Simulation summary

low-cristobalite SiO2 (101) facet terminated by single silanols at 4.9/nm², C atom (in C10H26MoN3O; bonded to 3 H and C; one of 6 alike) of the adsorbed product of the step O-Mo(NtBu)2(NMe2)* + H2O → O-Mo(NtBu)(NHtBu)(NMe2)(OH)* (earlier: Mo(NtBu)2(NMe2)2 binds at O-H and loses NMe2 as HNMe2), at a coverage of 0.61/nm² | PBEsol ΔSCF on r²SCAN+rVV10 geometries (remark: not checked against measurements; the product may have lower forms) | core-level C 1s binding-energy shift (relative to C bonded to 3 H and C in gaseous Mo(NtBu)2(NMe2)2): 0.55 eV